Calculated properties

| Formula | Space group | System | experimental value | Method | Remark | Calculated E_g [eV] |
|---|---|---|---|---|---|---|
| Cu3Ni2 | I4/mmm | (110) slab, 5.3 Å thin film | - | r2SCAN meta-GGA | - | 0.00 |
| GaN | - | (110) thin film, ca. 8 Å thick, outermost gallium exchanged for aluminum | - | HSE06@PBE | - | 2.67 |
| zinc-blende InP | F-43m | (110) surface, 12.6 Å film | bulk InP (zincblende, F-43m): band gap 1.34 eV (300 K) | DFT (PBE) | - | 1.01 |
| TaAs | I41md | - | - | HSEsol | doubtful: the step to a band edge, which was taken from another method's bands, may not hold here | 0.00 |
| TiSiO4 | Cmmm | (010) slab, 12.6 Å thin film | - | HSE03 | - | 2.31 |
| Se | Pm-3m | - | Se (P3121): band gap 1.74 eV | DFT (PBEsol) | - | 0.00 |
| MoWSi4 | C2/m | (100) slab, 4.0 Å thin film | - | DFT (PBEsol) | - | 0.00 |
| HfSn3O8 | P3m1 | - | - | DFT (PBE) | - | 2.10 |
| Li | - | (0001) thin film, ca. 10 Å thick, outermost lithium exchanged for scandium | - | DFT (PBE) | - | 0.00 |
| AlSe | C2/m | 2D sheet, 4L | - | PBE0@PBE | - | 2.68 |
| Ni4WTi | C2/m | - | - | DFT (PBEsol) | - | 0.00 |
| CaAg | Cmcm | (100) surface, 8.2 Å film | - | r²SCAN+rVV10 | - | 0.00 |